{"formula": "gamma-MoCuO4", "xc": "r²SCAN+U (on a learned potential's structures, which DFT didn't relax again where its forces were small, with any size correction from that potential's own relaxations)", "remark": "here with no correction for the supercell's size", "oxygen vacancy migration energy for three-dimensional diffusion [eV]": 1.76}
{"formula": "MoBiTlO5", "sg": "P-1, No. 2", "xc": "r2SCAN meta-GGA", "average volume per atom [Å^3/atom]": 19}
{"formula": "La2MgSi2", "sg": "Immm", "xc": "r2SCAN meta-GGA", "mean formation energy of a set of vacancies [eV]": 1.85}
{"formula": "Ir7Ti(211) slab", "sg": "Fm-3m, No. 225", "xc": "r2SCAN meta-GGA", "surface energy σ [J/m2]": 3.0}
{"formula": "VNiLiO4", "sg": "P4122, No. 91", "xc": "r²SCAN+rVV10", "largest local moment [Bohr magnetons]": 1.59, "saturation magnetic polarisation Js [T]": 0.00, "energetic preference for ferromagnetism over the lowest-lying alternative ordering [meV per magnetic atom]": -2}
{"formula": "Fe2NdSi2", "sg": "I4/mmm, No. 139", "xc": "r2SCAN meta-GGA", "bulk modulus B0 [GPa]": 120}
{"formula": "Be3HgI6(12-32) slab", "sg": "R-3, No. 148", "xc": "r²SCAN+rVV10", "remark": "perhaps lowered by a distortion", "surface energy σ [J/m2]": 0.2}
{"formula": "Cu2Mg10Zn13Te24", "sg": "Pm", "xc": "r2SCAN meta-GGA", "average volume per atom [Å^3/atom]": 30}